DFT-r2SCAN run on orthorhombic HfTaN3 (space group Pnma, orthorhombic) finished: calculated least direct gap = 1.55 eV
DFT-r2SCAN run on LiSc3Al2 (space group P-3m1) finished: net magnetic moment = 0.0 μB per atom